Calculated properties

Q: What does DFT (PBEsol) give for a (100)-oriented YPt₂Si₂ surface (P4/nmm) (thickness t = 4.2 Å) (remark: doubtful: it includes the strain energy of another functional's geometry)?
A: The specific surface energy is 1.57 J/m².

Task: estimate the DFT (PBE) result for a (010)-oriented Ni₂PI surface (Cm) (thickness t = 7.4 Å).
Answer: specific surface energy 0.25 J/m²

Task: estimate the revPBE result for the (10-10) surface of TiMoN2 (P-3m1) (9.8 Å film) (remark: doubtful: it includes the strain energy of another functional's geometry).
Answer: specific surface energy 1.73 J/m²

Q: What does DFT (PBE) give for a (100)-oriented silver orthothiophosphate surface (Pmn2₁) (thickness t = 7.5 Å) (remark: doubtful: it includes the strain energy of another functional's geometry)?
A: The specific surface energy is 0.21 J/m².

Task: estimate the optB88-vdW result for a (100)-oriented Nb₂AsP surface (Imm2) (thickness t = 8.4 Å) (remark: doubtful: it includes the strain energy of another functional's geometry).
Answer: specific surface energy 2.53 J/m²

Task: estimate the DFT (PBEsol) result for a (010)-oriented hafnium zirconate surface (Pc) (thickness t = 15.2 Å) (remark: doubtful: it includes the strain energy of another functional's geometry).
Answer: specific surface energy 1.93 J/m²

Q: What does r2SCAN meta-GGA give for a (100)-oriented B₃NP₂ surface (Imm2) (thickness t = 9.0 Å)?
A: The specific surface energy is 1.14 J/m².

Task: estimate the PET-OMat-S (machine-learned potential) result for a (001)-oriented nickel sulphide surface (Fm3̄m) (thickness t = 18.6 Å).
Answer: specific surface energy 0.20 J/m²

Q: What does DFT (PBEsol) give for a (110)-oriented B2 TiRu surface (Pm3̄m) (thickness t = 10.8 Å)?
A: The specific surface energy is 2.83 J/m².

Task: estimate the DFT (PBE) result for the (10-10) surface of TaN (P-62m) (15.1 Å film).
Answer: specific surface energy 3.27 J/m²

Task: estimate the PET-OMAD-S (machine-learned potential) result for a (010)-oriented GaAlP₂ surface (Pmc2₁) (thickness t = 6.7 Å).
Answer: specific surface energy 0.90 J/m²

Q: What does DFT-LDA give for a (112̄0)-oriented molybdenum mononitride surface (P6₃/mmc) (thickness t = 7.1 Å) (remark: doubtful: it includes the strain energy of another functional's geometry)?
A: The specific surface energy is 3.00 J/m².